Calculated properties

Crystal; Space group; Case; Method; Remark; Calculated band gap [eV]; experimental value
NbCoSi; P-62m; -; rSCAN; -; 0.00; -
B20 iron monosilicide; -; at 16 GPa; r2SCAN0; doubtful: the step to a band edge, which was taken from another method's bands, may not hold here; 2.38; "FeSi (cubic, P213) at ambient pressure: band gap 0.06 eV (approximate, below 100 K; gap closes at higher temperature)"